Calculated properties

FeCoNi3 [Cmcm] was studied in SevenNet-l3i5 (machine-learned potential), where its volume equals 11 Å³/atom.
orthorhombic CoLuH₃ [#63] was studied in r²SCAN, where its volume equals 8 Å³/atom.
Within PET-OMat-S (machine-learned potential), monoclinic Ni₃Ru₄Cu [#10] is found to have a volume of 13 Å³/atom.
Within r²SCAN, tetragonal AuCuAg₆La₈ [#139] is found to have a volume of 27 Å³/atom.